Simulation summary

| formula | space group | theory | result |
|---|---|---|---|
| Ag3CuSe2 | Ibam | r2SCAN | CBM effective mass 0.23 m₀ |
| monoclinic Ce2 La3 N6 Np1 | C2/m, no. 12 | r2SCAN | volume 17.1 Å³/atom |
| monoclinic F8 Pu2 Rb1 | C2/m, no. 12 | r²SCAN+U | ω_p 0.21 eV; root-mean-square Fermi velocity 0.19 ×10⁵ m/s; λ × ρ_0 220 ×10⁻¹⁶ Ω m²; lowest Drude plasma frequency 0.15 eV; maximum plasma energy ħω_p 0.27 eV; ρ_0λ along the best axis 147 ×10⁻¹⁶ Ω m² |
| Hf2TiNiCu2Al3 | Amm2 | r2SCAN | theoretical band gap 0.00 eV |
| hexagonal In1 S6 Ta3 | P6₃/mcm, no. 193 | r2SCAN | bare Drude plasma energy 2.67 eV; lowest principal unscreened plasma frequency 0.99 eV; lowest bulk plasmon energy 1.08 eV; transparency bandwidth above the plasmon resonance 0.84 eV; solar absorptance of an opaque sample 71 %; daylight transmittance of a 10 nm film 66 % |
| Pt2AuB | R-3m | r2SCAN | imaginary part of the interband dielectric function at 3 eV 11; imaginary part of the interband dielectric function at 5 eV 11 |
| Ti2Rh5Sn | Pbam | r2SCAN | shortest Ti–Rh distance 2.55 Å; shortest Rh–Sn distance 2.67 Å |
| tetragonal Ba2 Ge3 In1 Pt4 | P4̄m2, no. 115 | r2SCAN | Re ε_r at 633 nm wavelength -4.7; dielectric loss factor ε″ at 633 nm wavelength 17 |